First-principles data

Sn at the Σ5 (210)[001] symmetric tilt grain boundary in fcc Rh, substituting for Rh 2.8 Å from the boundary plane, one solute atom per 0.81 nm² by r2SCAN meta-GGA (remark: this method missed its lab check) -> segregation energy relative to a substitutional site in bulk Rh (negative = favorable segregation) -0.16 eV